[DFT (LDA)] ordered SnS₀.₂₅Se₁.₇₅ (space group C2) (remark: doubtful: it relaxed to a cell whose proportions differ from the given one's by over 8%): theoretical minimum direct energy gap = 1.033 eV
[DFT-PBEsol] ScGa₄InN₆ (space group Cm), lattice fixed to that of InGa₄AlN₆: theoretical minimum direct energy gap = 1.814 eV
[DFT-PBEsol] strontium magnesium fluoride (space group P4/nmm): theoretical minimum direct energy gap = 5.921 eV
[revPBE] GaCaGeH (space group P3m1), +2% (0001) biaxial strain: theoretical minimum direct energy gap = 0.433 eV